First-principles data

Calculations on lithium magnesium borate [P-1, #2] with r2SCAN yield a mass density of 2.625 g/cm3, a ⟨d_NN⟩ of 1.568 Å, a lattice parameter a of 5.052 Å, a b of 5.134 Å, a unit-cell parameter c of 5.752 Å and an average distance from the Mg site to its 5 nearest neighbors of 2.050 Å.

With HSE06, we obtain for Zr4GeSi [I422, #97] (-3% biaxial strain in the (100) plane) an electronic DOS in a window of about ±0.2 eV centered on the Fermi energy of 0.356 states/eV per atom, an E(ε) − E(0) of 31.84 meV/atom and an average in-plane normal stress (+ tensile, − compressive) of -9.134 GPa.

With AM05, we obtain for ZrSi2C3 [Imm2, #44] a calculated direct band gap of 0.293 eV.

With r2SCAN+SOC, we obtain for CoPdCu2N [P4/mmm, #123] (-4.5% biaxial strain in the (001) plane, other dimensions held) a net spin moment of 0.33 Bohr magnetons per atom.

With r2SCAN, we obtain for WPt5 [P-62m, #189] (+3% uniaxial strain along [1-100]) (remark: without LO-TO splitting) a highest-frequency Γ mode without LO–TO splitting of 184 cm^-1.

With HSE06, we obtain for BeCd2ZnTe4 [R3m, #160] (+2% biaxial strain in the (0001) plane) (remark: without LO-TO splitting) a highest-frequency Γ mode without LO–TO splitting of 471 cm^-1.

Calculations on MnAu2Ga [Fm-3m, #225] (+1.2% uniaxial strain along [110]) with PBEsol+DMFT yield a calculated band gap E_g of 0.00 eV.

Calculations on Ni2AuCu3 [P4/mmm, #123] with optPBE-vdW yield a cell volume per atom of 12.8 A^3/atom.

Calculations on Ir4As4TeSe3 [R3, #146] with r2SCAN yield a mass density of 10.82 g/cm3, a ⟨d_NN⟩ of 2.473 Å, a lattice parameter a of 8.574 Å, a unit-cell parameter c of 10.37 Å, an average nearest-neighbor distance around Te (CN = 4) of 2.574 Å and an average nearest-neighbor distance around Se (CN = 4) of 2.528 Å.

With rVV10, we obtain for Zr3SeS2H3Cl3 [Cm, #8] an ω_max(Γ) of the simulation cell of 1311 cm^-1 and an enthalpy of mixing ΔH_mix from the R3m end members ZrSHCl and ZrSeHCl of 0.498 meV/atom.

Calculations on Sc4HfTiIr6 [C2/m, #12] (+1% biaxial strain in the (100) plane) with r2SCAN yield a cell volume per atom of 16.7 A^3/atom.

With LDA, we obtain for SiC3 [P31m, #157] a cell volume per atom of 7.8 A^3/atom.

Calculations on Y2SSe2 [Immm, #71] with PET-OMAD-S (machine-learned potential) yield a modulus of rigidity (Hill average) of 29.06 GPa, an E_VRH of 73.89 GPa, a Poisson's ratio (Voigt–Reuss–Hill average) of 0.271, an isotropic aggregate V_P of 4.502 km s⁻¹, a S-wave velocity of the polycrystalline material of 2.522 km s⁻¹ and an elastic Debye temperature θ_D of 279.5 K.

With r2SCAN+rVV10, we obtain for WHf3Te8 [P-6m2, #187] a mass density of 8.152 g/cm3, a ⟨d_NN⟩ of 2.853 Å, a lattice parameter a of 3.812 Å, a unit-cell parameter c of 28.17 Å and an average distance from the Te site to its 3 nearest neighbors of 2.853 Å.

Calculations on Cu4Si [Im-3m, #229] with r2SCAN yield a cell volume per atom of 14.8 A^3/atom.

Calculations on Y2PdRh [P4/mmm, #123] with r2SCAN yield a formation energy from the elements of -0.90 eV atom⁻¹.

With OFR2, we obtain for BaHgSn [P-6m2] a formation energy from the elements of -0.64 eV atom⁻¹.

Calculations on PbBiO2F [P21/m] (-0.75% uniaxial strain along [001]) with r2SCAN yield a largest O–ligand distance in the first coordination shell of 2.465 Å.

Calculations on Mg2LaCuP3 [P6_3/mmc, #194] with WC yield an electronic DOS in a window of about ±0.4 eV centered on the Fermi energy of 0.386 states/eV per atom.

With r2SCAN, we obtain for CaAuLiGe2 [I-4m2, #119] an electronic DOS in a window of about ±0.2 eV centered on the Fermi energy of 0.297 states/eV per atom.

With r2SCAN, we obtain for TaNb5C3 [R3] a formation energy from the elements of -0.64 eV atom⁻¹.

Calculations on Sc2InAlN4 [R3m, #160] with vdW-DF-cx yield a cell volume per atom of 10.9 A^3/atom.

With SevenNet-0 (machine-learned potential), we obtain for Ir5Ni [P4/mmm, #123] an ω_max(Γ) of the simulation cell of 195.4 cm^-1.

Calculations on CaMg3Se4 [Cm] with TM yield a cell volume per atom of 27.9 A^3/atom.